Simulation summary

- bare Co(0001) surface relative to amorphous SiO2 with 4.1 OH nm⁻², initial uptake of tricarbonyl(trimethylenemethane)ruthenium after the inhibitor acetylacetone (enol) (100 Pa; a layer with a one-molecule gap in each cell wherever it stays), precursor gas at 10 Pa: transition-state theory on rev-vdW-DF2//r2SCAN+rVV10 (no better than guessing on published processes) (remark: this method missed its lab check on sticking probabilities; first steps on ideal surfaces, not a film's selectivity; one patch of a glass that a learned potential made; the reference surface relaxed to a lower form; the slab has a lower form; this approach missed its lab check on selectivity; uptake on Co(0001) may be too high) log10 of the uptake rate on Co(0001) over that on SiO2 (150 °C) 8.7